{"formula": "In3LuO4F4", "sg": "P1, #1", "xc": "r2SCAN50+SOC", "remark": "doubtful: it includes the strain energy of another functional's geometry", "mixing energy relative to InOF and LuOF in the P21/c structure [meV/atom]": 10.86}